First-principles data

Formula; Space group; Method; Computed energy band gap [eV]
In2GaAlO6; P-6m2; HSE06; 3.22